Computed values

Crystal & Symmetry & System & Theory & Remark & Result \\
\hline
Ge1 Nb3 S6 & #193 & (0001) face, outermost layer a half layer of Ge, subsurface 3 S & DFT (r2SCAN) & - & work function Φ 4.91 eV \\
Heusler Co2MnSi & #225 & isolated Sb impurity & DFT (r2SCAN) & it replaces Si & dissolution enthalpy under solute-saturated conditions 0.56 eV; volume change of the host lattice 9.7 Å³ per solute atom \\
tetragonal magnesium hydride & - & (110) face, outermost layer H, subsurface Mg2H2 & DFT (r2SCAN) & - & outward shift δz of outer H atoms with respect to mid-slab 0.09 Å \\
Na1 Nd1 S2 & #166 & (10-14) face, outermost layer Na1 Nd1 S2, subsurface Na1 Nd1 S2, from the bulk band edges & DFT (r2SCAN) & 4f levels left out & ionisation energy 5.38 eV \\